{"compound": "interstitial H in amorphous In-Ti oxide (In:Ti = 5:1)", "system": "charge +1, as a hydroxyl whose O is bonded to In at 2.22 Å, In at 2.28 Å, In at 2.49 Å, with the next O 1.77 Å from H", "method": "r2SCAN", "remark": "a learned potential made the glass; this method's wavenumbers just missed their lab check", "harmonic O-H stretch wavenumber [cm-1]": 3394, "O-H bond length [Å]": 0.982, "Bader charge of H [e]": 0.60}
{"compound": "hydrogen interstitial defect in amorphous In-Al-Zn oxide of metal composition In:Al:Zn = 3:1:2", "system": "q = -1, hydroxyl, r(O–Al) = 1.78 Å, r(O–In) = 2.18 Å, r(H···O) = 1.67 Å for the next-nearest O", "method": "r2SCAN", "remark": "a learned potential made the glass; this method's wavenumbers just missed their lab check", "harmonic O-H stretch wavenumber [cm-1]": 3032, "O-H bond length [Å]": 0.999, "Bader charge of H [e]": 0.60}
{"compound": "H_i defect in amorphous In-W oxide, cation ratio In:W = 5:1", "system": "charge +1, hydroxyl O bonded to In at 2.13, 2.34 and 2.40 Å, next O at 1.64 Å from H", "method": "r2SCAN", "remark": "a learned potential made the glass; this method's wavenumbers just missed their lab check", "harmonic O-H stretch wavenumber [cm-1]": 3065, "O-H bond length [Å]": 0.998, "Bader charge of H [e]": 0.62}
{"compound": "H_i defect in amorphous In-Sn oxide, cation ratio In:Sn = 5:1", "system": "charge state q = +1, hydroxyl with r(O–In) = 2.16, 2.17 Å and r(H···O) = 1.65 Å to the next O", "method": "r2SCAN", "remark": "a learned potential made the glass; this method's wavenumbers just missed their lab check", "harmonic O-H stretch wavenumber [cm-1]": 3142, "O-H bond length [Å]": 0.991, "Bader charge of H [e]": 0.60}
{"compound": "H_i defect in amorphous In-Al oxide, cation ratio In:Al = 2:1", "system": "charge state q = -1, hydroxyl with r(O–In) = 2.15, 2.16 Å and r(H···O) = 1.69 Å to the next O", "method": "r2SCAN", "remark": "a learned potential made the glass; this method's wavenumbers just missed their lab check", "harmonic O-H stretch wavenumber [cm-1]": 3398, "O-H bond length [Å]": 0.977, "Bader charge of H [e]": 0.59}
{"compound": "H_i defect in amorphous Sn-Zn oxide, cation ratio Sn:Zn = 2:1", "system": "q = -1, hydroxyl, r(O–Zn) = 2.01 Å, r(O–Sn) = 2.08 Å, r(H···O) = 1.64 Å for the next-nearest O", "method": "r2SCAN", "remark": "a learned potential made the glass; this method's wavenumbers just missed their lab check", "harmonic O-H stretch wavenumber [cm-1]": 3352, "O-H bond length [Å]": 0.981, "Bader charge of H [e]": 0.62}
{"compound": "H_i defect in amorphous In-Hf oxide, cation ratio In:Hf = 5:1", "system": "charge -1, hydroxyl O bonded to In at 2.11, 2.22 and 2.36 Å, next O at 1.72 Å from H", "method": "r2SCAN", "remark": "a learned potential made the glass; this method's wavenumbers just missed their lab check", "harmonic O-H stretch wavenumber [cm-1]": 3018, "O-H bond length [Å]": 1.001, "Bader charge of H [e]": 0.61}
{"compound": "H interstitial in amorphous SnO₂", "system": "charge state q = -1, hydroxyl with r(O–Sn) = 2.09, 2.13 Å and r(H···O) = 1.69 Å to the next O", "method": "r2SCAN", "remark": "a learned potential made the glass; this method's wavenumbers just missed their lab check", "harmonic O-H stretch wavenumber [cm-1]": 3178, "O-H bond length [Å]": 0.993, "Bader charge of H [e]": 0.64}
{"compound": "hydrogen interstitial defect in amorphous In-Ga-Sn oxide of metal composition In:Ga:Sn = 1:1:1", "system": "q = +1, hydroxyl, r(O–Sn) = 1.99 Å, r(O–In) = 2.47 Å, r(H···O) = 2.13 Å for the next-nearest O", "method": "r2SCAN", "remark": "a learned potential made the glass; this method's wavenumbers just missed their lab check", "harmonic O-H stretch wavenumber [cm-1]": 3667, "O-H bond length [Å]": 0.970, "Bader charge of H [e]": 0.61}
{"compound": "H_i defect in amorphous In-Si oxide, cation ratio In:Si = 14:1", "system": "charge +1, hydroxyl O bonded to In at 2.23, 2.26 and 2.29 Å, next O at 2.1 Å from H", "method": "r2SCAN", "remark": "a learned potential made the glass; this method's wavenumbers just missed their lab check", "harmonic O-H stretch wavenumber [cm-1]": 3563, "O-H bond length [Å]": 0.975, "Bader charge of H [e]": 0.58}